According to RPBE ΔSCF on r²SCAN+rVV10 geometries, a surface Ta atom (bonded to 10 Ta, and to N of the adsorbate; 0.1 Å above the adsorbate-free surface's top heavy atom; one of 2 alike) beside the adsorbed product of the step N2H4 → NHNH2* + H* (N2H4 dissociates at a bond to H) on pristine tantalum (110) substrate (coverage 0.81 per nm²) (remark: the product may have lower forms) has a Ta 4f7/2 binding energy (referenced to the Fermi level, calibrated to one measured line) of 21.99 eV and a Ta 4f7/2 binding energy shift relative to the substrate peak of 0.42 eV.